DFT-r2SCAN predicts that Li4CdN2 (space group C2/m) ((0001) biaxial strain, ε = -1.2%) has an absorption edge at α = 10 μm⁻¹ of 2.218 eV, a reflectance R at λ = 589 nm of 28.85 %, a refractive index at 589 nm of 3.294, a refractive index at 193 nm of 1.374 and an imaginary refractive index (193 nm) of 1.146.

mBEEF gives CdI3 (space group C2) an absorption edge at α = 10 μm⁻¹ of 2.576 eV, a reflectance R at λ = 589 nm of 19.03 %, a refractive index at 589 nm of 2.548, an imaginary refractive index (589 nm) of 0.000, a refractive index at 193 nm of 2.104 and an imaginary refractive index (193 nm) of 0.577.

ωB97X gives Sr2Si3O8 (space group C2/m) an absorption edge at α = 10 μm⁻¹ of 11.73 eV, a reflectance R at λ = 589 nm of 4.895 %, a refractive index at 589 nm of 1.568, an imaginary refractive index (589 nm) of 0.000, a refractive index at 193 nm of 1.623 and an imaginary refractive index (193 nm) of 0.000.

SCAN0 gives CsKGe2P2 (space group P3m1) an absorption edge at α = 10 μm⁻¹ of 2.953 eV, a reflectance R at λ = 589 nm of 25.68 %, a refractive index at 589 nm of 3.053, an imaginary refractive index (589 nm) of 0.056, a refractive index at 193 nm of 1.700 and an imaginary refractive index (193 nm) of 2.223.

DFT-HSE06 predicts that YBiO2Te (space group P21/m) has an absorption edge at α = 10 μm⁻¹ of 3.164 eV, a reflectance R at λ = 589 nm of 27.87 %, a refractive index at 589 nm of 3.237, an imaginary refractive index (589 nm) of 0.000, a refractive index at 193 nm of 1.751 and an imaginary refractive index (193 nm) of 1.830.

DFT-HSE06 predicts that chalcopyrite AgAlSe2 (space group I-42d) (+1% uniaxial strain along [001], other dimensions held) has an absorption edge at α = 10 μm⁻¹ of 3.818 eV, a reflectance R at λ = 589 nm of 18.50 %, a refractive index at 589 nm of 2.510, an imaginary refractive index (589 nm) of 0.001, a refractive index at 193 nm of 2.379 and an imaginary refractive index (193 nm) of 1.619. In the lab, unstrained AgAlSe2 (chalcopyrite, I-42d) shows a refractive index of 2.47.

TASK gives Rb2PbCd2Se4 (space group C2/m) (at 6 GPa) an absorption edge at α = 10 μm⁻¹ of 3.703 eV, a reflectance R at λ = 589 nm of 18.18 %, a refractive index at 589 nm of 2.486, an imaginary refractive index (589 nm) of 0.000, a refractive index at 193 nm of 1.817 and an imaginary refractive index (193 nm) of 1.615.

HSE06+D3 gives sulfur (space group Cmcm) an absorption edge at α = 10 μm⁻¹ of 2.487 eV, a reflectance R at λ = 589 nm of 25.96 %, a refractive index at 589 nm of 3.074, an imaginary refractive index (589 nm) of 0.098, a refractive index at 193 nm of 1.379 and an imaginary refractive index (193 nm) of 0.198. When S (Fddd) is measured, the refractive index is 2.038 (native sulphur).

rev-vdW-DF2 predicts that sulfur trioxide (space group P21/c) (biaxially strained by +3% in the (001) plane, cell otherwise fixed) has an absorption edge at α = 10 μm⁻¹ of 5.873 eV, a reflectance R at λ = 589 nm of 7.528 %, a refractive index at 589 nm of 1.756, an imaginary refractive index (589 nm) of 0.000, a refractive index at 193 nm of 2.418 and an imaginary refractive index (193 nm) of 0.398.

BEEF-vdW predicts that PbMg2Cl6 (space group P-31m) (shear strain of +3.38% between the [1-100] and [11-20] directions) has an absorption edge at α = 10 μm⁻¹ of 4.419 eV, a reflectance R at λ = 589 nm of 10.60 %, a refractive index at 589 nm of 1.966, an imaginary refractive index (589 nm) of 0.000, a refractive index at 193 nm of 1.205 and an imaginary refractive index (193 nm) of 0.517.

DFT-HSE06 gives MgMoN2 (space group P63/mmc) an absorption edge at α = 10 μm⁻¹ of 2.645 eV, a reflectance R at λ = 589 nm of 30.51 %, a refractive index at 589 nm of 3.468, an imaginary refractive index (589 nm) of 0.001, a refractive index at 193 nm of 3.172 and an imaginary refractive index (193 nm) of 1.596.

DD-r2SCANH gives Sr2ZrTiO6 (space group P4/mmm) an absorption edge at α = 10 μm⁻¹ of 5.039 eV, a reflectance R at λ = 589 nm of 12.25 %, a refractive index at 589 nm of 2.077, an imaginary refractive index (589 nm) of 0.000, a refractive index at 193 nm of 1.988 and an imaginary refractive index (193 nm) of 1.013.

DFT-r2SCAN predicts that ordered chalcopyrite zinc tin phosphide ((001) biaxial strain, ε = -1%) has an absorption edge at α = 10 μm⁻¹ of 2.183 eV, a reflectance R at λ = 589 nm of 36.48 %, a refractive index at 589 nm of 4.019, an imaginary refractive index (589 nm) of 0.339, a refractive index at 193 nm of 1.414 and an imaginary refractive index (193 nm) of 2.549.

revTPSS predicts that NaCuBi2O2S2 (space group P-4m2) has an absorption edge at α = 10 μm⁻¹ of 2.147 eV, a reflectance R at λ = 589 nm of 34.93 %, a refractive index at 589 nm of 3.849, an imaginary refractive index (589 nm) of 0.387, a refractive index at 193 nm of 1.681 and an imaginary refractive index (193 nm) of 2.086.

SCAN+rVV10 predicts that Cs5AuO2Te (space group P4/mmm) (ε_[001] = -0.75%, uniaxial) has an absorption edge at α = 10 μm⁻¹ of 2.619 eV, a reflectance R at λ = 589 nm of 13.48 %, a refractive index at 589 nm of 2.160, an imaginary refractive index (589 nm) of 0.013, a refractive index at 193 nm of 1.455 and an imaginary refractive index (193 nm) of 0.987.

r2SCAN+rVV10 gives H2Ca2O3 (space group P-3m1) (ε_[11-20] = +1.6%, uniaxial) an absorption edge at α = 10 μm⁻¹ of 5.586 eV, a reflectance R at λ = 589 nm of 7.141 %, a refractive index at 589 nm of 1.729, an imaginary refractive index (589 nm) of 0.000, a refractive index at 193 nm of 1.911 and an imaginary refractive index (193 nm) of 0.436.

rev-vdW-DF2 gives TlI-type tin monosulfide (ε_[010] = -0.8%, uniaxial) an absorption edge at α = 10 μm⁻¹ of 1.262 eV, a reflectance R at λ = 589 nm of 55.47 %, a refractive index at 589 nm of 5.261, an imaginary refractive index (589 nm) of 2.838, a refractive index at 193 nm of 0.951 and an imaginary refractive index (193 nm) of 2.021. In experiments on unstrained SnS (orthorhombic), the refractive index is 3.6 (single crystal, infrared, extrapolated to zero wavelength, excluding lattice and free-carrier parts, infrared reflection).

DFT-PBEsol gives tantalum pentoxide (space group C2/m) (under 6 GPa pressure) an absorption edge at α = 10 μm⁻¹ of 3.217 eV, a reflectance R at λ = 589 nm of 19.67 %, a refractive index at 589 nm of 2.594, an imaginary refractive index (589 nm) of 0.019, a refractive index at 193 nm of 1.946 and an imaginary refractive index (193 nm) of 1.215. Experiment gives Ta2O5 (phase not stated) at ambient pressure a refractive index of 2.24 (single crystal, at 514.5 nm).

DFT-HSE06 predicts that MgCd2HgS4 (space group I-42m) ([100] axis strained by +1.6%, remaining dimensions unchanged) has an absorption edge at α = 10 μm⁻¹ of 3.624 eV, a reflectance R at λ = 589 nm of 17.56 %, a refractive index at 589 nm of 2.443, an imaginary refractive index (589 nm) of 0.010, a refractive index at 193 nm of 2.542 and an imaginary refractive index (193 nm) of 1.077.

DFT-HSE06 gives Cu2CdSiSe2Te2 (space group C2) an absorption edge at α = 10 μm⁻¹ of 2.339 eV, a reflectance R at λ = 589 nm of 29.47 %, a refractive index at 589 nm of 3.348, an imaginary refractive index (589 nm) of 0.287, a refractive index at 193 nm of 2.158 and an imaginary refractive index (193 nm) of 1.840.

DFT-r2SCAN predicts that SrPdH6 (space group R-3m) (cell parameters taken from SrNiH6) has an absorption edge at α = 10 μm⁻¹ of 2.662 eV, a reflectance R at λ = 589 nm of 22.01 %, a refractive index at 589 nm of 2.767, an imaginary refractive index (589 nm) of 0.000, a refractive index at 193 nm of 1.498 and an imaginary refractive index (193 nm) of 0.938.

r2SCAN+D3(BJ) gives xenon (space group Im-3m) (under 1.5 GPa pressure) an absorption edge at α = 10 μm⁻¹ of 7.869 eV, a reflectance R at λ = 589 nm of 6.323 %, a refractive index at 589 nm of 1.672, an imaginary refractive index (589 nm) of 0.000, a refractive index at 193 nm of 1.966 and an imaginary refractive index (193 nm) of 0.000. As measured, Xe (solid, Fm-3m) at ambient pressure has a refractive index of 1.485 (at 589 nm, 80 K).

TASK gives lutetium sulfide (space group R-3m) an absorption edge at α = 10 μm⁻¹ of 4.132 eV, a reflectance R at λ = 589 nm of 15.08 %, a refractive index at 589 nm of 2.270, an imaginary refractive index (589 nm) of 0.000, a refractive index at 193 nm of 2.285 and an imaginary refractive index (193 nm) of 1.471.

LAK predicts that magnesium germanium arsenide (space group I-42d) has an absorption edge at α = 10 μm⁻¹ of 2.087 eV, a reflectance R at λ = 589 nm of 37.92 %, a refractive index at 589 nm of 4.136, an imaginary refractive index (589 nm) of 0.519, a refractive index at 193 nm of 1.561 and an imaginary refractive index (193 nm) of 2.241.